Computed values

crystal  symmetry  theory  result
CdHgSeTe  P3m1  PBEsol  cell parameter a 4.467 Å; cell length c 7.305 Å; calculated density 6.836 g/cm3; mean distance to the closest neighbouring atom 2.689 Å
ordered Ge2.5Si0.5N4  No. 166  PBEsol  shear sound speed (polycrystalline) 5.387 km/s; elastic-constant Debye temperature TD 831.8 K